Simulation summary

r²SCAN run on amorphous InGaZnO_x (In/Ga/Zn molar ratio 10/1/1), O atom (bonded to 3 In; to 3 In and 1 Zn without the defect; 2.61 Å from the defect) at an O vacancy (charge +2; the missing O was bonded to 3 In; nearest metals In at 1.9 Å, In at 2.2 Å, In at 2.6 Å, In at 3.5 Å and In at 3.7 Å) (remark: not checked against measurements; a learned potential made the glass; the structure isn't a minimum in HSE06; includes a lasting rearrangement of the glass; without the cell's charged background, about 0.2 eV higher per unit of positive charge; with the core hole its sign may differ) finished: initial-state O 1s core-level shift (CLS) from the mean O binding energy in the defect-free film = -0.04 eV, initial-state chemical shift of the O 1s XPS binding energy from the same atom's defect-free value = 0.25 eV
ωB97M-V//ωB97X-D3(BJ) run on appearance of Br⁺ from gaseous ReBr2 under electron impact (co-products: ReBr + 2 e⁻) (remark: not checked against measurements; a ground state's spin is unsure) finished: thermochemical threshold at 0 K = 15.74 eV
HSE run on O vacancy decorated with 2 H atoms near the amorphous HfO2/amorphous InGaZn4O7 interface, 1.0 Å from interface 1 on the amorphous HfO2 side (remark: one site in one model; shallow levels aren't counted; the passivant doesn't stay bonded at the defect; the defect moves or rebonds away from this site; its depth differs with its charge) finished: equilibrium charge state over the entire bandgap of amorphous InGaZn4O7 = 4 e
LAK on r²SCAN geometries run on amorphous In-Ga-Zn oxide (In:Ga:Zn = 3:2:1), O atom (bonded to 2 In and 1 Ga; 2.47 Å from the defect) at interstitial H (charge -1; as H on metal; nearest metals In at 1.9 Å, In at 2.0 Å, Ga at 2.8 Å, Ga at 3.0 Å and In at 3.5 Å) (remark: such values missed their lab check; a learned potential made the glass; the structure isn't a minimum in HSE06; usually not the lowest form at this charge) finished: ¹⁷O NMR quadrupolar coupling parameter C_Q = 4.90 MHz
PBE0-D3(BJ) run on gaseous SbEt finished: total dipole moment = 1.00 D, ε_HOMO = -5.94 eV, computed ΔE_HOMO-LUMO = 3.47 eV, E_ZPVE = 168.8 kJ mol⁻¹, S°(298 K) = 307 J/(mol K), harmonic wavenumber of the strongest infrared band = 3034 cm⁻¹
PBE0-D3(BJ) run on gaseous CH3NNH finished: permanent electric dipole moment = 0.59 D, ε_HOMO = -6.80 eV, computed E_LUMO − E_HOMO = 5.62 eV, zero-point energy, E_ZPE = 149.8 kJ mol⁻¹, S°(298 K) = 258 J/(mol K)
PBE0-D3(BJ)/SMD//B3LYP-D4 run on aqueous cleavage of the Ge-Ge bond of Ge(OGeH3)3-GeH3 (a cluster model of germanium under its native oxide) by OH⁻, 3 added explicit waters, c(etchant) = 1 mol/L, along the associative path (remark: this method missed its lab check; ωB97M-V's barriers for Ge and SiGe are far above those from measured etch rates) finished: Δ‡G at 25 °C (greatest increase from the reactants or any preceding local minimum) = 78.4 kJ mol⁻¹, common logarithm of the transition-state theory (TST) rate per bond per second in 1 molar etchant at 25 °C = -0.9
transition-state theory on rev-vdW-DF2//r²SCAN+rVV10 run on clean molybdenum (110) surface, reaction GaMe3 → GaMe2* + Me* (GaMe3 = trimethylgallium) at a full inhibitor layer of butanethiol (bound by BuSH → C4H9S* + ½ H2; 5.9 per nm²), less one molecule per cell,, 1.54 nm² surface unit cell, gas-phase pressure of 10 Pa (remark: not checked against measurements; from a constrained structure, not a true saddle; the top may be a constrained point on the way into the layer; with estimated vibrations) finished: Arrhenius activation energy of the surface reaction starting from the adsorbed state at 250 °C = 0.79 eV, log10 of the forward rate constant from the adsorbed state (s⁻¹) at 250 °C = 4.4, log10 of the rate constant of the reverse reaction in s⁻¹ at 250 °C = 3.4, log10 of the one-way (forward) rate per site in s⁻¹ at 250 °C, with no reverse reaction = -5.0
HSE06 on r²SCAN+rVV10 geometries run on Al/Ta co-substituted anatase TiO2 with 1 Al and 1 Ta on the Ti sublattice per 16 f.u., stress-free orthorhombic cell (Pmm2), most stable ordering examined (remark: not checked against measurements) finished: computed electronic band gap = 3.73 eV
ωB97M-V/SMD//B3LYP-D4 run on cleavage of the Si–N bond of SiF2-NH in cyclic SiF2NH(SiH2NH)2, a cluster model for silicon nitride, by aqueous OH⁻, 3 added explicit waters, c(etchant) = 1 mol/L, along the associative path (remark: this method missed its lab check; ωB97M-V's Si-N barriers are far below those from measured etch rates) finished: Δ‡G at 25 °C (greatest increase from the reactants or any preceding local minimum) = 53.5 kJ mol⁻¹, common logarithm of the transition-state theory (TST) rate per bond per second in 1 molar etchant at 25 °C = 3.4, common logarithm of the per-bond second-order rate constant k_2 in L mol⁻¹ s⁻¹ (Eyring theory, 25 °C, infinite dilution) = 3.4
transition-state theory with Eckart tunneling on PBE0-D3(BJ)//ωB97X-D3(BJ) run on protolytic elimination of HF from MoOF4 + N2H4 to form MoO(NH2NH)F3 in the gas phase (remark: the same calculation in ωB97M-V missed its lab check on rates) finished: log10 of the high-pressure-limit rate constant (cm³ molecule⁻¹ s⁻¹) at 100 °C = -13.9, log10 of the high-pressure-limit rate constant (cm³ molecule⁻¹ s⁻¹) at 200 °C = -14.1, log10 of the high-pressure-limit rate constant (cm³ molecule⁻¹ s⁻¹) at 300 °C = -14.1, log10 of the high-pressure-limit rate constant (cm³ molecule⁻¹ s⁻¹) at 400 °C = -14.2
transition-state theory on rev-vdW-DF2//r²SCAN+rVV10 run on amorphous Si3N4 with 4.3 NH2 and 4.3 NH per nm², reaction N-H* + HfCl4 → N-HfCl3* + HCl at a full inhibitor layer of acetylacetone (enol) (bound by Hacac + NH2* → C5H7O2* + NH3; 3.4 per nm²), less one molecule per cell,, 1.16 nm² cell, gas at 10 Pa (remark: not checked against measurements; from a constrained structure, not a true saddle; its edge-sharing tetrahedra may be unusually reactive; one patch of a glass that a learned potential made; the slab has a lower form; with estimated vibrations) finished: Arrhenius activation energy of the surface reaction starting from the adsorbed state at 250 °C = 1.39 eV, log10 of the forward rate constant from the adsorbed state (s⁻¹) at 250 °C = -0.3, base-10 logarithm of the reactive sticking coefficient, 250 °C = -9.3
r²SCAN+rVV10 on rescaled r²SCAN geometries run on orthorhombic dinickel silicide (Pnma, no. 62), F trapped at a vacancy of Si, vacancy creation plus F insertion beside 10 Ni, HF dissociating to supply F and give off H2, removed Si at the pure element's chemical potential (remark: not checked against measurements) finished: energy of solution ΔE_sol (ZPE not included) = 3.87 eV, E_sol incl. r2SCAN ZPE = 3.79 eV
LAK on r²SCAN geometries run on a-InGaO (In:Ga = 3:1), O atom (bonded to 2 In and 1 Ga; 3.04 Å from the defect) at an O vacancy holding one H (charge +1; as H on metal; the missing O was bonded to 1 In and 2 Ga; nearest metals Ga at 1.8 Å, Ga at 2.2 Å, In at 2.3 Å, In at 3.2 Å and Ga at 3.2 Å) (remark: such values missed their lab check; a learned potential made the glass) finished: ¹⁷O NMR quadrupolar coupling parameter C_Q = 4.80 MHz
a collision-limit estimate on r²SCAN-D4//PBE0-D3(BJ) with Lindemann falloff run on gas-phase reaction OCHCHCO → OCCHCO + H (remark: not checked against measurements) finished: upper-limit log10 k (k in s⁻¹) at 300 °C with 100 Pa of N2 as bath gas = -14.9
PBE0-D3(BJ)//ωB97X-D3(BJ) run on gaseous MoCl5(NHMe2)⁻, triplet, anion of: pentachloro(dimethylamine)molybdenum (remark: the singlet is spin-contaminated, so the true gap is probably about twice this) finished: ΔE(triplet → singlet) excluding zero-point energy = 0.36 eV